Simulation summary

[hybrid DFT (HSE06)] tantalum(V) oxide (Ta2O5) (space group No. 55), Hf_Ta, 1 of 8 replaced (remark: doubtful): net spin magnetic moment per cell = 0.000 Bohr magnetons, max. atomic spin moment m_s = 0.126 Bohr magnetons